According to harmonic transition-state theory on rev-vdW-DF2, the reaction Mo((CH3)3CN)2(N(CH3)2)2* + O* → Mo((CH3)3CN)2(CH3NCH2)(N(CH3)2)* + OH* on Mo(110) precovered with 9.1 O per nm² (periodic surface cell of 1.75 square nanometres) (remark: this method missed its lab check on clean surfaces' barriers; the layer rearranges into a higher form than its reference, and a lower one may exist; may be too fast, as any rise to the separated fragments isn't counted) has a log10 of the forward rate constant in s⁻¹ (200 °C, per site at unit coverages) of -0.4, a log10 of the forward rate constant in s⁻¹ (300 °C, per site at unit coverages) of 1.9 and a log10 of the forward rate constant in s⁻¹ (400 °C, per site at unit coverages) of 3.5. At the r²SCAN+rVV10 level, a surface W atom (bonded to 10 W, and to Si of the adsorbate; level with the adsorbate-free surface's top heavy atom) beside reacted SiF4 (split into F3Si (on W) and F (on W)) on bare W(110) (coverage 0.88 per nm²) (remark: other products may be lower) shows a shortest bond length W-W of 2.65 Å, a longest bond length W-W of 3.24 Å and a bond length W-Si (to the adsorbate) of 2.48 Å. At the r²SCAN+rVV10 level, hafnium-doped wurtzite Al0.67Sc0.33N (12.5% of the cation sites) with 4.17% compensating cation vacancies (no applied stress, one SQS realization with cell contents Al24Sc16Hf6N48) shows a mean Born effective charge of Al (perpendicular to c) of 2.71 e, a mean Born effective charge of Al (along c) of 2.83 e, a mean Born effective charge of Sc (perpendicular to c) of 3.06 e, a mean Born effective charge of Sc (along c) of 3.51 e, a mean Born effective charge of Hf (perpendicular to c) of 3.68 e and a mean Born effective charge of Hf (along c) of 4.47 e. Experiment gives Pt3Zn (Pm-3m) a = 3.893 Å (L1_2, below about 800 C). According to DFT (PBEsol), L12 Pt3Zn (Pm-3m) has a lattice constant a of 3.875 Å. At the rev-vdW-DF2 level, an antiparallel bilayer of SnSe2 on ZrSe2 in AbC AcB stacking (sites lettered from the bottom, anions in capitals, strained to a common lattice) (remark: not checked against measurements) shows an electrostatic potential step (vacuum above minus below) of 70.7 mV, an interlayer shear mode of rigid layers of 15.8 cm-1 and an interlayer breathing mode of rigid layers of 30.4 cm-1. According to optB88-vdW//r²SCAN+rVV10, the reaction C4H11O3Si* + H* → Si(nBu)(OH)3 at a full inhibitor layer of butyltrihydroxysilane (bound by Si(nBu)(OH)3 + H* → SiC4H11O2* + H2O; 2.8 per nm²) on amorphous SiO2 with 4.1 OH per nm² (1.45 nm² cell) (remark: r2SCAN+rVV10 missed its lab check on layers' densities and losses; a higher saddle may lie on the way; one patch of a glass that a learned potential made; the saddle covers only part of the step; the slab has a lower form) has an activation barrier of 1.65 eV. At the ωB97M(2)//PBE0-D3(BJ) level, the gas-phase reaction Al(iPr)3 + H2O → Al(iPr)2(OH) + C3H8 (remark: not checked against measurements) shows a reaction enthalpy at 298 K of -162.3 kJ/mol. At the optB88-vdW//r²SCAN+rVV10 level, the reaction Si-H* + Hf(MeCp)2Me(OMe) → Si-Hf(MeCp)2(OMe)* + CH4 (Hf(MeCp)2Me(OMe) = methoxo(methyl)bis(methylcyclopentadienyl)hafnium) on Si(100)-(2×1), with one H on each dimer atom (1.18 nm² cell) (remark: not checked against measurements; the gaseous product is hardly bound there) shows a reaction energy (from the separated reactants to the adsorbed products) of -0.76 eV.